First-principles data

With r²SCAN, we obtain for a (001)-oriented slab of InY₅Te₄ (thickness ≈ 9 Å, indices referred to the ordered cell, Ga substituted for the outermost In) a density of states N(E) averaged over approximately EF ± 0.2 eV of 0.359 states/eV per atom.
With HSE06, we obtain for the (100) surface of CuNi₃ [#44] (4.9-Å-thick slab) a density of states N(E) averaged over approximately EF ± 0.2 eV of 0.222 states/eV per atom, a spin polarization around the Fermi energy of 12.41 % and a largest single-site spin moment (m_max) of 0.998 μ_B.
With r²SCAN+rVV10, we obtain for the (11-20) surface of ordered LaAs₀.₅Sb₀.₅ [#194] (11.0-Å-thick slab) a density of states N(E) averaged over approximately EF ± 0.2 eV of 0.176 states/eV per atom.
With r²SCAN, we obtain for the (100) surface of Au₂InSb [#59] (4.3-Å-thick slab) a density of states N(E) averaged over approximately EF ± 0.2 eV of 0.645 states/eV per atom.
With GGA-PBEsol, we obtain for the (11-20) surface of NiZr₂P₂ [#194] (3.7-Å-thick slab) a density of states N(E) averaged over approximately EF ± 0.2 eV of 0.848 states/eV per atom.
With AM05, we obtain for the (110) surface of InY₃Mg₂ [#123] (5.3-Å-thick slab) a density of states N(E) averaged over approximately EF ± 0.2 eV of 1.520 states/eV per atom.
Calculations on a (10-10)-oriented slab of CuNi₂Co₂ (thickness ≈ 8 Å, indices referred to the ordered cell, Pt substituted for the outermost Ni) with r²SCAN yield a density of states N(E) averaged over approximately EF ± 0.2 eV of 0.782 states/eV per atom, a spin polarization around the Fermi energy of -60.86 % and a largest single-site spin moment (m_max) of 2.128 μ_B.
With GGA-PBEsol, we obtain for GaAu₂BaSi [#129] a density of states N(E) averaged over approximately EF ± 0.2 eV of 0.449 states/eV per atom, an arithmetic mean of the Voigt and Reuss shear moduli of 35.20 GPa, an E_VRH of 92.87 GPa, a c11 of 138.9 GPa, a c12 of 48.65 GPa and a c13 of 67.55 GPa.
With r²SCAN, we obtain for a (110)-oriented slab of InCu₂Mg (approximately 11 Å thick) a density of states N(E) averaged over approximately EF ± 0.2 eV of 0.285 states/eV per atom.
With v2-sregTM, we obtain for the (110) surface of BiAu [#225] (6.2-Å-thick slab) (remark: doubtful) a density of states N(E) averaged over approximately EF ± 0.2 eV of 0.408 states/eV per atom.
With r²SCAN, we obtain for the (001) surface of Zr8CN2 [C2/m] (4.9 Å film) a density of states N(E) averaged over approximately EF ± 0.2 eV of 1.054 states/eV per atom.
With GGA-PBEsol, we obtain for the (001) surface of TaNb2W8 [C2/m] (20.6 Å film) a density of states N(E) averaged over approximately EF ± 0.2 eV of 0.626 states/eV per atom.
With r²SCAN+D3(BJ)+SOC, we obtain for the (110) surface of CuTiHf [#107] (6.4-Å-thick slab) a density of states N(E) averaged over approximately EF ± 0.2 eV of 1.339 states/eV per atom.
With r²SCAN, we obtain for the (110) surface of Ag₄Zr [#87] (9.2-Å-thick slab) a density of states N(E) averaged over approximately EF ± 0.2 eV of 0.581 states/eV per atom.
With r²SCAN+rVV10, we obtain for a two-dimensional structure of 1T'-tungsten telluride [#11] (1-layer-thick film) a density of states N(E) averaged over approximately EF ± 0.2 eV of 0.133 states/eV per atom.
Calculations on the (010) surface of Ba2SrTaO6 [C2/m] (9.1 Å film) with LDA yield a density of states N(E) averaged over approximately EF ± 0.2 eV of 1.005 states/eV per atom.